1. RbLiZrF6 in P312: HSE06+BSE ground-state direct-exciton binding energy 3.890 eV, energy of the first bright exciton 6.322 eV, refractive index at 589 nm including excitonic effects 1.496
2. Li2O in Pnma, +1% uniaxial strain along [010]: HSE06+BSE ground-state direct-exciton binding energy 0.938 eV, energy of the first bright exciton 6.472 eV, refractive index at 589 nm including excitonic effects 1.810; vs measured: unstrained Li2O (cubic, Fm-3m): refractive index = 1.644 (at 589 nm, 298 K)
3. Rb3TeO3F3 in R3: HSE06+BSE ground-state direct-exciton binding energy 2.763 eV, energy of the first bright exciton 2.866 eV
4. TlKF2 in R-3m, no. 166: HSE06+BSE ground-state direct-exciton binding energy 1.091 eV, energy of the first bright exciton 3.641 eV, refractive index at 589 nm including excitonic effects 2.008